Computed values

| Formula | Space group | System | Method | Remark | Result | experiment |
|---|---|---|---|---|---|---|
| luzonite AlGa3As4 | P-43m | - | MACE-MPA-0 (machine-learned potential) | - | maximum zone-centre phonon frequency ω_max of the modelled cell 327.0 cm-1; alloy formation enthalpy from the F-43m parent compounds GaAs and AlAs -1.261 meV/atom | - |
| MgMn2Ir (100) | Ama2 | 6.7 Å thick layer | PBE | not the ground state | net spin moment 2.05 μB/atom | - |
| CsI | - | (001)-oriented film, roughly 8 Å in thickness, outermost Cs sites occupied by Rb | LDA | - | conduction band minimum below the vacuum level 2.15 eV | - |
| Ti2Sn2MoSe10 | C2 | atomically thin sheet, 2-layer-thick film | LDA | doubtful: the cells may differ in a second way, such as a distortion that only some of them made, so their differences needn't come from the stated change | near-Fermi-level density of states (DOS, window half-width ≈ 0.2 eV) 0.310 states/eV per atom | - |
| wurtzite MgTe | - | Ga at the Mg position, 1 of 18 replaced | PBE | - | substitutional energy 1.85 eV | - |
| Sn2CGe (11-20) | R3m | 3.9 Å thick layer | revPBE | - | conduction band minimum below the vacuum level 3.88 eV | - |
| W2Se3Te | P3m1 | neutral W on the Se site (site 3 of 3), 24-site supercell, all Δμ = 0 relative to the elemental phases | PET-MAD-S 1.6 (machine-learned potential) | doubtful: it includes the strain energy of another functional's geometry | ΔEf 5.01 eV | - |
| WSeTe | - | Nb at the W position in a sheet, 1 of 12 replaced | PBEsol | - | unit cell dimension a 3.392 Å; vertical height h between the lowest and highest atoms 3.523 Å; mean dopant–neighbour distance over the 6 closest atoms 2.663 Å; relative change in area per atom 0.601 % | - |
| HfO2 (100) | P42/nmc | 7.1 Å thick layer | MS2 | - | computed Eg (direct) 4.094 eV | bulk HfO2 (phase not stated): smallest direct gap 5.9 eV |
| orthorhombic PtSi (100) | Pnma | 11.3 Å thick layer | PET-OMAD-S (machine-learned potential) | - | γ_surf 1.63 J/m^2 | - |
| Li5TaO5 | C2/m | Nb at the Ta position, 1 of 6 replaced | PBEsol | - | unit cell dimension a 9.683 Å; cell length b 3.997 Å; lattice parameter c 5.785 Å; mean dopant–neighbour distance over the 6 closest atoms 1.985 Å; relative change in volume per atom -0.061 % | - |
| CdSe | - | (110) film, about 13 Å thick, with S for the outermost Se | MS2 | - | ionisation energy 5.92 eV | - |